With DFT-r2SCAN, we obtain for F6Rb4Ru (space group No. 167) a heat of formation of -2.53 eV/atom.
Calculations on SiC (space group Pnnm) with DFT-r2SCAN yield a theoretical energy band gap of 2.72 eV. Measurements on SiC (6H, P63mc) find a band gap of 3.0 eV (300 K).
With DFT-r2SCAN, we obtain for AlDyO4Sr (space group No. 107) (remark: 4f moments left out) a net magnetization of 0.00 μB/atom.
Calculations on FLiMgO4Ta2 (space group No. 188) with DFT-r2SCAN yield a heat of formation of -2.82 eV/atom.
With r²SCAN+rVV10, we obtain for BaGe2Se5 (space group No. 227) a density of 4.70 g/cm³, a decomposition energy (negative if stable) of 18 meV/atom and an atomisation energy per atom of 3.84 eV/atom.
Calculations on ZnAlSbTe (space group Pmn21) with r²SCAN+rVV10 yield a density of 4.95 g/cm³, a decomposition energy (negative if stable) of 9 meV/atom and an atomisation energy per atom of 3.06 eV/atom.
Calculations on TaNi2Te2 (space group Pnma) with DFT-r2SCAN yield a heat of formation of -0.39 eV/atom.
With r²SCAN+rVV10, we obtain for BeLi2SnTe4(010) (space group No. 7) a surface energy γ of 0.32 J m⁻².
Calculations on BeO4PRb(010) (space group No. 33) with DFT-r2SCAN yield a surface energy γ of 0.58 J m⁻².
With DFT (LDA), we obtain for the (211) surface of Sc8Co7Rh (space group Pm-3m) (no spin) a surface energy γ of 2.21 J m⁻².
With DFT-r2SCAN, we obtain for AlFeN2(101) (space group No. 115) (remark: may be polar) a surface energy γ of 2.15 J m⁻².
With G0W0 from r²SCAN, we obtain for Ba3WO6 (space group Fm-3m) a theoretical minimum direct G0W0 band gap without excitonic effects of 4.53 eV.